Task: estimate the hybrid DFT (HSE06) result for orthorhombic Ca<sub>3</sub>SiO [Imma, #74] (-0.5% [010] uniaxial strain).
Answer: d<sub>max</sub> from Si to its first coordination shell 3.592 angstrom and average lateral strain 0.090 %